{"compound": "amorphous SiO₂ with 4.1 OH/nm²", "system": "band of the O-H stretch of weakly hydrogen-bonded OH bonded to Si (one mode per cell) at the reacting site before the step O-H* + O-Ru(EtCp)* → (O)2Ru* + EtCpH (earlier: Ru(EtCp)(dmpd) binds at O-H and loses dmpd as Hdmpd; dmpd = 2,4-dimethylpentadienyl), cell area 1.5 nm²", "method": "GGA-PBEsol", "remark": "not checked against measurements; one small patch, and a learned potential made the glass; rough, from few k-points", "absolute IR intensity A per cell (E ∥ surface, both directions summed) [km/mol]": 360}